{"compound": "scandium iron aluminum oxide (Sc2FeAlO6)", "space_group": "Fm-3m", "method": "TPSS", "density of states N(E) averaged over approximately E_F ± 0.2 eV [states/eV per atom]": 0.343, "spin polarization near the Fermi level [%]": -98.59, "maximum local spin moment [μ_B]": 0.925}
{"compound": "cubic CsCdBr3", "method": "PBEsol", "bulk elastic modulus [GPa]": 30}